Task: estimate the optB86b-vdW result for tetragonal ordered CdS0.2Se0.8 (I-4m2, no. 119) (remark: doubtful: it includes the strain energy of another functional's geometry).
Answer: E_form -0.58 eV per atom

Task: estimate the DFT-PBEsol result for orthorhombic ZrNiSi2 (Cmcm, no. 63).
Answer: DOS within ~0.2 eV of E_F 0.204 states/eV per atom, Hill shear modulus 74.77 GPa, Young's modulus (Voigt–Reuss–Hill average) 195.8 GPa, Poisson's ratio from the Hill-averaged bulk and shear moduli 0.309, longitudinal wave velocity of the polycrystalline aggregate 6.741 km s⁻¹ and transverse elastic wave velocity in the polycrystal 3.541 km s⁻¹

Q: What does DSH give for a neutral Pb vacancy in PbCd3S4 (Pm) (32-atom cell)?
A: The calculated largest spacing between adjacent energy levels near the Fermi level is 2.304 eV and the calculated HOMO-LUMO gap is 2.304 eV.

Q: What does r²SCAN+rVV10 give for Nb at the Sr position (10-fold site) in palmierite-type strontium orthovanadate (substitution level 1/6)?
A: The net spin magnetization integrated over the cell is 3 μ_B and the largest local spin magnetic moment μ_spin is 1.273 μ_B.